1. BaIn2Ga2 (I4/mmm), +2.4% (110) biaxial strain: HSE06 average DOS within approximately ±0.2 eV of the Fermi level 0.228 states/eV per atom, strain energy Es 8.175 meV atom⁻¹, avg. in-plane stress (+ = tension) 2.020 GPa
2. La2Rh (Fm-3m): HSE06 average DOS within approximately ±0.2 eV of the Fermi level 0.846 states/eV per atom, avg. Fermi velocity vF 4.635 10⁵ m/s, C11 119.3 GPa, C12 27.08 GPa, C44 -11.64 GPa
3. Pd5CdAs (P4/mmm): MS-PBEl average DOS within approximately ±0.2 eV of the Fermi level 0.375 states/eV per atom
4. NbCu5 (F-43m), on the lattice of ZrCu5: WC average DOS within approximately ±0.2 eV of the Fermi level 0.535 states/eV per atom
5. TiPtCu (P4/nmm): vdW-DF2 average DOS within approximately ±0.2 eV of the Fermi level 0.483 states/eV per atom
6. HfZrRuN3 (P3m1): SCAN average DOS within approximately ±0.2 eV of the Fermi level 0.329 states/eV per atom
7. Mg2LaZn4 (I4/mmm): HSEsol+SOC average DOS within approximately ±0.2 eV of the Fermi level 0.338 states/eV per atom
8. ScNiSi (P-62m), on the lattice of ScNiAl: r2SCAN average DOS within approximately ±0.2 eV of the Fermi level 0.350 states/eV per atom
9. Ca2Au2PSb (P3m1), at 3 GPa: PBEsol average DOS within approximately ±0.2 eV of the Fermi level 0.069 states/eV per atom
10. BaNiSn3 (I4mm), +1% (001) biaxial strain: r2SCAN average DOS within approximately ±0.2 eV of the Fermi level 0.376 states/eV per atom, strain energy Es 2.034 meV atom⁻¹, avg. in-plane stress (+ = tension) 1.145 GPa
11. C15 NbCo2 (Fd-3m): SCAN average DOS within approximately ±0.2 eV of the Fermi level 1.436 states/eV per atom
12. Y2IrNi3 (R-3m), at the lattice parameters of Sc2IrNi3: optB88-vdW average DOS within approximately ±0.2 eV of the Fermi level 0.823 states/eV per atom
13. PdAl (Pmmn), at the lattice parameters of NiAl: LDA average DOS within approximately ±0.2 eV of the Fermi level 0.378 states/eV per atom, avg. Fermi velocity vF 7.377 10⁵ m/s
14. IrPdGe4 (P4/mmm): HSE06 average DOS within approximately ±0.2 eV of the Fermi level 0.204 states/eV per atom
15. LaSb2B2N (I4/mmm): BLYP average DOS within approximately ±0.2 eV of the Fermi level 0.308 states/eV per atom
16. Ni4Zn3Al (I4/mmm), at 5 GPa: HSE03 average DOS within approximately ±0.2 eV of the Fermi level 0.293 states/eV per atom
17. SrCo2Al3 (P6/mmm): AM05 (remark: doubtful) average DOS within approximately ±0.2 eV of the Fermi level 0.718 states/eV per atom
18. VRh3 (Pm-3m): HISS average DOS within approximately ±0.2 eV of the Fermi level 0.357 states/eV per atom, avg. Fermi velocity vF 6.829 10⁵ m/s
19. LaC2 (I4/mmm), on the lattice of EuC2: PBEsol+SOC average DOS within approximately ±0.2 eV of the Fermi level 0.303 states/eV per atom
20. TlAlNAs (R3m): rev-vdW-DF2 average DOS within approximately ±0.2 eV of the Fermi level 0.255 states/eV per atom
21. YCuAu2 (P4/mmm): WC+SOC average DOS within approximately ±0.2 eV of the Fermi level 0.572 states/eV per atom, avg. Fermi velocity vF 5.635 10⁵ m/s
22. Hf3Si2 (P4/mbm), -0.5% (001) biaxial strain: vdW-DF-cx average DOS within approximately ±0.2 eV of the Fermi level 0.710 states/eV per atom, strain energy Es 0.623 meV atom⁻¹, avg. in-plane stress (+ = tension) -1.238 GPa
23. NiAu5 (Cmmm): HSE06 average DOS within approximately ±0.2 eV of the Fermi level 0.285 states/eV per atom
24. LaCeIr2Ga6 (Amm2), -1% (001) biaxial strain: HISS average DOS within approximately ±0.2 eV of the Fermi level 0.540 states/eV per atom, strain energy Es 1.355 meV atom⁻¹, avg. in-plane stress (+ = tension) -1.143 GPa
25. ScRhNiZn (F-43m): BLYP (remark: doubtful: the average over energy may be far from the value at the Fermi level itself, and can even change the other way) average DOS within approximately ±0.2 eV of the Fermi level 0.583 states/eV per atom
26. HfRu2Ti (P4/mmm), on the lattice of HfRu2In: r2SCAN average DOS within approximately ±0.2 eV of the Fermi level 0.214 states/eV per atom, avg. Fermi velocity vF 6.526 10⁵ m/s, directionally averaged bare plasma frequency 4.047 eV, intraband plasma energy for polarisation parallel to the basal plane 4.081 eV, c-axis unscreened plasma energy 3.978 eV, ⟨ρλ⟩ (orientational average) 21.23 10⁻¹⁶ Ω m²
27. ZrWNb2 (Fm-3m): MS0 average DOS within approximately ±0.2 eV of the Fermi level 1.343 states/eV per atom, avg. Fermi velocity vF 5.015 10⁵ m/s
28. MgYCu2 (Fm-3m), at the lattice parameters of MgYAu2: HISS average DOS within approximately ±0.2 eV of the Fermi level 0.765 states/eV per atom, avg. Fermi velocity vF 5.353 10⁵ m/s
29. yuanjiangite (AuSn), uniaxial strain ε = -0.5% along [0001]: HSE06 average DOS within approximately ±0.2 eV of the Fermi level 0.316 states/eV per atom, avg. Fermi velocity vF 11.59 10⁵ m/s, strain energy Es 0.305 meV atom⁻¹, longitudinal stress in uniaxial tension (+) or compression (−) -0.657 GPa
30. PdNi2Al (P4/mmm): LDA average DOS within approximately ±0.2 eV of the Fermi level 1.054 states/eV per atom, avg. Fermi velocity vF 2.380 10⁵ m/s, spin polarization ratio near the Fermi energy -21.72 %, maximum atom-resolved spin moment 0.215 μB
31. ZrMoSe3Te (P3m1): LDA (VWN) average DOS within approximately ±0.2 eV of the Fermi level 0.346 states/eV per atom
32. Sc3PdGa3Ge2 (P-62m): HSE12s+SOC average DOS within approximately ±0.2 eV of the Fermi level 0.343 states/eV per atom